DFT results

amorphous InGaZnO4 with a low mass density of 4.75 g cm⁻³, In atom (bonded to 5 O at 2.04 to 2.36 Å), no defects, quench #1 | r2SCAN with semicore states (remark: such values missed their lab check, which had only other elements; a learned potential made the glass) | quadrupole coupling constant C_Q of ¹¹⁵In: 278 MHz